DFT results

h-BN [P63/mmc], Mg on B's site next to interstitial H, at the measured lattice, charge +1, spin 1/2, about C1 symmetry, nucleus: B with 3 N at 1.44 Å, 1.44 Å from the atom with the most spin / PBEsol on HSE06 geometries / isotropic hyperfine parameter a for ¹¹B: -11.0 MHz / A_dip(¹¹B) (A∥ = A_iso + 2A_dip): 2.37 MHz / ¹¹B quadrupolar coupling constant CQ: 3.48 MHz / spin density integrated over the atom's Voronoi cell: 0.003 electrons